- Sc2HfGe2 (space group P4/mbm, No. 127), (100) slab, 10.7-Å-thick slab: HSE06 (remark: doubtful: it includes the strain energy of another functional's geometry) E_surf 1.95 J m⁻²
- RbICl (space group P-1, No. 2), (100) slab, 9.1-Å-thick slab: HSE06 E_surf 0.15 J m⁻²
- Au4Ag3Sn2 (space group C2/m, No. 12), (001) slab, 17.1-Å-thick slab: MACE-MPA-0 (machine-learned potential) E_surf 0.68 J m⁻²
- Zn2NI (space group Pnma), (100) surface, 9.5 Å film: r2SCAN+D3(BJ)-ATM E_surf 0.74 J m⁻²
- Ca2SnTe3 (space group P-3m1), (11-20) surface, 4.5 Å film: HSE06 E_surf 0.33 J m⁻²
- Ru5Pt4 (space group I4/mmm), (001) surface, 5.7 Å film: r2SCAN E_surf 2.83 J m⁻²
- LaY2RhPd2Sn3 (space group Amm2, No. 38), (010) slab, 12.9-Å-thick slab: HSE03 (remark: doubtful: it includes the strain energy of another functional's geometry) E_surf 1.24 J m⁻²
- Cs2BaCd2O4 (space group C2/m, No. 12), (010) slab, 4.0-Å-thick slab: SevenNet-l3i5 (machine-learned potential) E_surf 0.26 J m⁻²